We ran LDA on the hafnium titanium silicide Hf₂TiSi₂ in P4/mbm, tetragonal and found that its calculated VBM–CBM gap is 0.00 eV. We ran r²SCAN on InScTl2Se4 in P2/m and found that its atomic volume is 26.9 Å³/atom. When the (112̄0) surface of ordered Hg₀.₂Zn₀.₈Se₀.₂Te₀.₈ in R3m, rhombohedral (film thickness 6.4 Å) is calculated with HSE06, the calculated direct band gap is 2.275 eV. When substitutional bismuth on the titanium site in magnesium titanium tantalum oxide MgTiTa₂O₈ in C2, monoclinic (1-in-4 replacement) is calculated with HSE06 (remark: doubtful: it includes the strain energy of another functional's geometry), the energy of substitution is 8.53 eV. When a neutral Ga vacancy in InGaAl2N4 in P-42c (32-atom cell, from the pure elements) is calculated with HSE06 (remark: doubtful: it includes the strain energy of another functional's geometry), the formation energy E_f is 8.22 eV. We ran HSE12s on the (112̄0) surface of TiAuAl intermetallic in P6₃/mmc, hexagonal (film thickness 6.6 Å) and found that its DOS within ~0.2 eV of EF is 0.766 states/eV per atom. When the (101̄0) surface of uranium bismuth oxide UBi₂O₆ in P3̄m1, trigonal (film thickness 10.0 Å) is calculated with HSE06, the electron affinity (EA) is 3.76 eV. When the (110) surface of Ta₂WMn intermetallic in Fm3̄m, cubic (film thickness 6.6 Å) is calculated with r²SCAN (remark: doubtful), the net magnetic moment μ is 0.53 Bohr magnetons per atom. We ran HSE06 on the rubidium silver sulfide RbAgS₃ in C2/c, monoclinic and found that its heat of formation is -0.46 eV/atom. When substitutional cobalt on the platinum site (next to 3 In and 9 Pt) in Pt₅In intermetallic in P6̄2m, hexagonal (doped with 3.33% cobalt) is calculated with HSE06, the DOS within ~0.4 eV of EF is 0.552 states/eV per atom, the spin polarization near the Fermi level is -16.05 %, the total spin magnetic moment of the cell is 7.672 Bohr magnetons and the largest atomic spin magnetic moment is 2.530 Bohr magnetons. We ran LDA on substitutional indium on the aluminum site (next to 6 Al, 2 Ir and 5 Pd) in IrPd₃Al₄ intermetallic in R3, rhombohedral (1-in-16 replacement) (remark: doubtful: it includes the strain energy of another functional's geometry) and found that its energy of substitution is 1.42 eV. We ran PBEsol on the (010) surface of hafnium tantalum nickel silicide HfTaNiSi₂ in C2/m, monoclinic (film thickness 3.8 Å) and found that its DOS within ~0.2 eV of EF is 0.594 states/eV per atom. We ran rVV10 on a neutral Se vacancy (site 2 of 4) in Mo4SSe4Te3 in Cm (24-atom cell, from the pure elements) and found that its formation energy E_f is 3.11 eV. When a neutral magnesium self-interstitial in Mg₇Al intermetallic in I4/mmm, tetragonal (calculated in a cell of 40 atoms) is calculated with vdW-DF-cx, the DOS within ~0.4 eV of EF is 0.417 states/eV per atom. When Mn₂PtPd intermetallic in Pmmm, orthorhombic is calculated with PBEsol+DMFT (remark: not the ground state), the largest local d moment surviving at long times in the paramagnet is 3.931 Bohr magnetons and the maximum instantaneous local moment of a d shell is 4.027 Bohr magnetons. When Hg substituting for Al in FeAl in Pm-3m (25% Hg) is calculated with BLYP (remark: doubtful: the result may owe much to the strain of another method's geometry), the DOS within ~0.4 eV of EF is 1.304 states/eV per atom, the spin polarization near the Fermi level is -55.13 %, the total spin magnetic moment of the cell is 6.357 Bohr magnetons and the largest atomic spin magnetic moment is 1.729 Bohr magnetons. We ran SevenNet-0 (machine-learned potential) on Cs2SnHgBr6 in R-3 and found that its heat of formation is -1.23 eV/atom. When the (100) surface of CaIrGa3 in I4mm (6.3 Å film) is calculated with r²SCAN+SOC, the DOS within ~0.2 eV of EF is 0.492 states/eV per atom. We ran optB88-vdW on a neutral Te vacancy (site 2 of 2) in Pt4SSe5Te2 in Pm (24-atom cell, from the pure elements) (remark: doubtful: it includes the strain energy of another functional's geometry) and found that its formation energy E_f is 1.90 eV. When CdHg₂STe₂ in Imm2, orthorhombic is calculated with PBEsol, the lowest zone-center optical phonon frequency (negative if imaginary) is 15.02 1/cm. We ran PBEsol+D3(BJ) on substitutional silver on the magnesium site in barium magnesium aluminum arsenide Ba₂MgAl₂As₄ in P1̄, triclinic (1-in-4 replacement) (remark: doubtful: it includes the strain energy of another functional's geometry) and found that its energy of substitution is 1.81 eV. When Ti₄FeCoIn₂ intermetallic in P1̄, triclinic is calculated with r²SCAN, the atomic volume is 16.6 Å³/atom. When substitutional zirconium on the tantalum site in tantalum phosphide in I4₁md, tetragonal (1-in-18 replacement) is calculated with BLYP (remark: doubtful: it includes the strain energy of another functional's geometry), the energy of substitution is -0.62 eV. We ran r²SCAN on substitutional palladium on the rhodium site in RhCo₂ intermetallic in Fd3̄m, cubic (1-in-8 replacement) and found that its DOS within ~0.4 eV of EF is 0.807 states/eV per atom, its spin polarization near the Fermi level is -70.03 %, its total spin magnetic moment of the cell is 37.66 Bohr magnetons and its largest atomic spin magnetic moment is 2.080 Bohr magnetons.